Formula & Case & Theory & Remark & Result \\
\hline
the reaction CH3CH(CH3)OH* → CH3CH(CH3)O* + H* on N/Ti-terminated TiN(100) & - & harmonic transition-state theory on RPBE//rev-vdW-DF2 & - & log10 of the forward rate constant in s⁻¹ (200 °C) 9.0; log10 of the forward rate constant in s⁻¹ (300 °C) 9.6; log10 of the forward rate constant in s⁻¹ (400 °C) 10.1; log10 of the backward rate constant in s⁻¹ (300 °C, per site at unit coverages) 6.1; log10 of the reaction probability per collision from the gas (300 °C) -6.9 \\
the reaction CH2C(O)O* → CHC(O)O* + H* on Ir(111) & - & harmonic transition-state theory on rev-vdW-DF2 & this method missed its lab check on barriers & log10 of the forward rate constant in s⁻¹ (200 °C) 7.8; log10 of the forward rate constant in s⁻¹ (300 °C) 8.9; log10 of the forward rate constant in s⁻¹ (400 °C) 9.6; log10 of the backward rate constant in s⁻¹ (300 °C, per site at unit coverages) 8.2 \\
H2(ads) → 2 H(ads) on Mo(110) covered with 12.5 CO nm⁻² & slab cell with a surface area of 1.12 nm² & harmonic transition-state theory on optB88-vdW//rev-vdW-DF2 & the same calculation in rev-vdW-DF2 missed its lab check on clean surfaces' barriers & log10 of the forward rate constant in s⁻¹ (200 °C) -0.5; log10 of the forward rate constant in s⁻¹ (300 °C) 1.3; log10 of the forward rate constant in s⁻¹ (400 °C) 2.4; log10 of the backward rate constant in s⁻¹ (300 °C, per site at unit coverages) 4.1; log10 of the reaction probability per collision from the gas (300 °C, if the layer doesn't block it) -10.1 \\
reaction Ru(CH3NC(CH2)NCH3)(Me-amd)(CO)2* → Ru(Me-amd)(CO)2* + CH3NC(CH2)NCH3* on Ru(10-11) & Me-amd: N,N'-dimethylacetamidinate & harmonic transition-state theory on optB88-vdW//rev-vdW-DF2 & the same calculation in rev-vdW-DF2 missed its lab check on barriers & log10 of the forward rate constant in s⁻¹ (200 °C) 7.4; log10 of the forward rate constant in s⁻¹ (300 °C) 8.4; log10 of the forward rate constant in s⁻¹ (400 °C) 9.2; log10 of the backward rate constant in s⁻¹ (300 °C, per site at unit coverages) -0.6 \\
ligand dissociation step CpAl(CH3CH(CH2)CH3) → Al(CH3CH(CH2)CH3) + Cp on IrAl(110) (Al/Ir-terminated, all species adsorbed) & - & harmonic transition-state theory on rev-vdW-DF2 & this method missed its lab check on barriers; the saddle is mainly another motion than the bond's breaking & log10 of the forward rate constant in s⁻¹ (200 °C) 5.5; log10 of the forward rate constant in s⁻¹ (300 °C) 7.0; log10 of the forward rate constant in s⁻¹ (400 °C) 8.0; log10 of the backward rate constant in s⁻¹ (300 °C, per site at unit coverages) 6.8 \\
MoNBr* dissociation to MoN* and Br* on the Mo/N termination of β-Mo2N(001) & - & harmonic transition-state theory on RPBE//rev-vdW-DF2 & the saddle has no imaginary mode on a rigid slab & log10 of the forward rate constant in s⁻¹ (200 °C) 2.5; log10 of the forward rate constant in s⁻¹ (300 °C) 4.3; log10 of the forward rate constant in s⁻¹ (400 °C) 5.5; log10 of the backward rate constant in s⁻¹ (300 °C, per site at unit coverages) 10.3 \\
bond scission of adsorbed SiHOCH3 that gives CH3O* and SiH* on the Si-terminated (10-12) surface of TaSi2 & - & harmonic transition-state theory on optB88-vdW//rev-vdW-DF2 & the same calculation in rev-vdW-DF2 missed its lab check on barriers; the surface itself rearranges & log10 of the forward rate constant in s⁻¹ (200 °C) 10.2; log10 of the forward rate constant in s⁻¹ (300 °C) 10.6; log10 of the forward rate constant in s⁻¹ (400 °C) 10.9 \\
the reaction COOH* → CO2* + H* on Rh(111) & - & harmonic transition-state theory on rev-vdW-DF2 & this method missed its lab check on barriers & log10 of the forward rate constant in s⁻¹ (200 °C) 4.9; log10 of the forward rate constant in s⁻¹ (300 °C) 6.4; log10 of the forward rate constant in s⁻¹ (400 °C) 7.4; log10 of the backward rate constant in s⁻¹ (300 °C, per site at unit coverages) 4.2 \\
elementary step CNH2* → NH2* + C* on the Ni termination of δ-Ni2Si(100) in the b < a < c cell setting & - & harmonic transition-state theory on RPBE//rev-vdW-DF2 & the surface itself rearranges & log10 of the forward rate constant in s⁻¹ (200 °C) -1.0; log10 of the forward rate constant in s⁻¹ (300 °C) 1.5; log10 of the forward rate constant in s⁻¹ (400 °C) 3.2; log10 of the backward rate constant in s⁻¹ (300 °C, per site at unit coverages) 0.9 \\
the reaction TiI2* + H* → TiI* + HI* on Al-terminated Al3Ti(110) & - & harmonic transition-state theory on optB88-vdW//rev-vdW-DF2 & the same calculation in rev-vdW-DF2 missed its lab check on barriers; only an estimate, as no saddle converged & log10 of the forward rate constant in s⁻¹ (200 °C, per site at unit coverages) -8.2; log10 of the forward rate constant in s⁻¹ (300 °C, per site at unit coverages) -4.5; log10 of the forward rate constant in s⁻¹ (400 °C, per site at unit coverages) -1.9; log10 of the backward rate constant in s⁻¹ (300 °C, per site at unit coverages) 12.0 \\
HF(a) → F(a) + H(a) dissociation step on the Co(0001) facet & - & harmonic transition-state theory on RPBE//rev-vdW-DF2 & - & log10 of the forward rate constant in s⁻¹ (200 °C) 5.2; log10 of the forward rate constant in s⁻¹ (300 °C) 6.3; log10 of the forward rate constant in s⁻¹ (400 °C) 7.1; log10 of the backward rate constant in s⁻¹ (300 °C, per site at unit coverages) 3.4; log10 of the reaction probability per collision from the gas (300 °C) -6.8 \\
the reaction Me-amd* → CH3NC(CH3)NCH2* + H* on Al/Sc-terminated Al3Sc(111) & Me-amd: N,N'-dimethylacetamidinate & harmonic transition-state theory on optB88-vdW//rev-vdW-DF2 & the same calculation in rev-vdW-DF2 missed its lab check on barriers & log10 of the forward rate constant in s⁻¹ (200 °C) 3.2; log10 of the forward rate constant in s⁻¹ (300 °C) 4.8; log10 of the forward rate constant in s⁻¹ (400 °C) 6.0; log10 of the backward rate constant in s⁻¹ (300 °C, per site at unit coverages) 2.8 \\
formation of surface-bound Al(CH3CH(CH2)CH3)F and CH3CH(CH2)CH3 species from adsorbed Al(CH3CH(CH2)CH3)2F on the (110) face of CoAl terminated by aluminum and cobalt & - & harmonic transition-state theory on r²SCAN+rVV10//rev-vdW-DF2 & the same calculation in rev-vdW-DF2 missed its lab check on barriers; an earlier saddle may be higher; no saddle was found on the path; the slab's lower magnetic state isn't used & log10 of the forward rate constant in s⁻¹ (200 °C) 13.0; log10 of the forward rate constant in s⁻¹ (300 °C) 13.1; log10 of the forward rate constant in s⁻¹ (400 °C) 13.1; log10 of the backward rate constant in s⁻¹ (300 °C, per site at unit coverages) 8.3; log10 of the reaction probability per collision from the gas (300 °C) 0.0 \\
CH3C(O)CC(CH3)O* dissociation to CH3CCC(CH3)O* + O* on the NiAl(110) surface exposing both Al and Ni & - & harmonic transition-state theory on r²SCAN+rVV10//rev-vdW-DF2 & the same calculation in rev-vdW-DF2 missed its lab check on barriers & log10 of the forward rate constant in s⁻¹ (200 °C) 6.2; log10 of the forward rate constant in s⁻¹ (300 °C) 7.3; log10 of the forward rate constant in s⁻¹ (400 °C) 8.1; log10 of the backward rate constant in s⁻¹ (300 °C, per site at unit coverages) 3.4 \\
formation of Cl* and H* from HCl* on Si-terminated tetragonal MoSi2(112) precovered with 9.7 × 10¹⁴ N atoms/cm² & slab cell with a surface area of 1.24 nm² & harmonic transition-state theory on RPBE//rev-vdW-DF2 & the surface itself rearranges; an adsorbed state may be short-lived; only a state on top of the layer, and a chemisorbed one may have been missed; the layer has a lower arrangement that the search missed; the barrier may be too high, as the path starts above the reactants' lowest state; may include a further rebuilding of the surface & log10 of the forward rate constant in s⁻¹ (200 °C) 6.2; log10 of the forward rate constant in s⁻¹ (300 °C) 7.4; log10 of the forward rate constant in s⁻¹ (400 °C) 8.2 \\
Br transfer from adsorbed SiBrCl2 to the Si/Ti-terminated C54-TiSi2(131) surface (unit cell with a < b < c) to give SiCl2* and Br* & - & harmonic transition-state theory on rev-vdW-DF2 & this method missed its lab check on barriers & log10 of the forward rate constant in s⁻¹ (200 °C) 12.4; log10 of the forward rate constant in s⁻¹ (300 °C) 12.4; log10 of the forward rate constant in s⁻¹ (400 °C) 12.5; log10 of the backward rate constant in s⁻¹ (300 °C, per site at unit coverages) 2.9 \\